Computed values

DFT-PBEsol predicts that the (100) surface of MgPtIn4 (I4/mcm) (10.3 Å thick film) has a surface energy of 0.76 J m⁻².
DFT-PBEsol predicts that a neutral Mo-on-Co antisite (MoCo) (site 2 of 2) in MoCo6Al (P-6m2) (cell size N_atoms = 24) has an average outward breathing displacement of the defect's nearest neighbours of 0.045 Å and a largest host-atom relaxation distance of 0.137 Å.